When tricarbonyl(2,3-dimethylbutadiene)ruthenium adsorbed on a full inhibitor layer of trimethoxy(propyl)silane (bound by Si(nPr)(OMe)3 + H* → SiC5H13O2* + CH4O; 2.8 per nm²) on amorphous SiO2 with 4.1 OH/nm² (in-plane cell area 1.45 nm²) is calculated with transition-state theory on HSE06-D3(BJ)//r²SCAN+rVV10 (remark: not checked against measurements; one patch of a glass that a learned potential made; the slab has a lower form; with estimated vibrations), the log10 k_des (k_des in s⁻¹) for desorption of the intact molecule at 150 °C is 12.5.

We ran transition-state theory on rev-vdW-DF2//r²SCAN+rVV10 on tricarbonyl(trimethylenemethane)ruthenium adsorbed on a full inhibitor layer of trimethylamine (bound by NMe3 → C3H8N* + ½ H2; 3.2 per nm²) on pristine Ru(0001) (in-plane cell area 1.57 nm²) (remark: not checked against measurements; it binds more strongly between the inhibitors; rates may be too high at low temperature; with estimated vibrations) and found that its log10 k_des (k_des in s⁻¹) for desorption of the intact molecule at 150 °C is 12.0.